According to r2SCAN+rVV10, MgGa2SnAs4 (No. 121) (evaluated at temperature T = 300 K) has a frequency below which heat is carried in 100 nm grains (50%) of 62 cm-1 and a frequency below which heat is carried in 100 nm grains (90%) of 145 cm-1.
At the r2SCAN level, rhombohedral HoOF (evaluated at temperature T = 600 K) shows a frequency below which heat is carried in 100 nm grains (50%) of 85 cm-1 and a frequency below which heat is carried in 100 nm grains (90%) of 274 cm-1.
According to r2SCAN, α-PbO2-type SnO2 (No. 60) (evaluated at temperature T = 600 K) has a frequency below which heat is carried in 100 nm grains (50%) of 108 cm-1 and a frequency below which heat is carried in 100 nm grains (90%) of 300 cm-1.
At the r2SCAN level, HfSi2O6 (C2/c) (at 600 K) shows a frequency below which heat is carried in 100 nm grains (50%) of 89 cm-1 and a frequency below which heat is carried in 100 nm grains (90%) of 491 cm-1.
According to r2SCAN+rVV10, antiperovskite Sr3SbN (No. 221) (evaluated at temperature T = 300 K) has a frequency below which heat is carried in 100 nm grains (50%) of 77 cm-1 and a frequency below which heat is carried in 100 nm grains (90%) of 310 cm-1.
According to r2SCAN+U, hexagonal LiMnBO3 (evaluated at temperature T = 300 K) has a frequency below which heat is carried in 100 nm grains (50%) of 95 cm-1 and a frequency below which heat is carried in 100 nm grains (90%) of 226 cm-1.
According to r2SCAN, Hf2TiNi2Pd2As4 (Pm) (at 300 K) has a frequency below which heat is carried in 100 nm grains (50%) of 56 cm-1 and a frequency below which heat is carried in 100 nm grains (90%) of 101 cm-1.
At the r2SCAN+rVV10 level, K2BiScTe4 (No. 10) (evaluated at temperature T = 300 K) shows a frequency below which heat is carried in 100 nm grains (50%) of 46 cm-1 and a frequency below which heat is carried in 100 nm grains (90%) of 105 cm-1.